Simulation summary

crystal	space group	system	measured	theory	net moment [μB per atom]
MnSe	R-3m	(0001) biaxial strain, ε = -0.75%	-	AM05+U	0.00
ErCoAuB2	I-4m2	-	-	r2SCAN	0.78
CaZrV2O8	I-4m2	-	-	PBE+U	0.00
CoCu	P3m1	(0001) biaxial strain, ε = +1%	-	PBEsol	0.81
HfWTi2O8	Cmmm	under uniaxial strain of -3% in the [100] direction	-	HSEsol	0.17
PdFe	P-6m2	-	PdFe (disordered fcc, Fm-3m): saturation moment per atom 1.5 μB (298 K, atomically disordered)	revPBE	1.59
Pt2Re2S7Se	P3m1	-	-	r2SCAN	0.07
La2TiFeO6	Fm-3m	-	-	PBEsol	0.40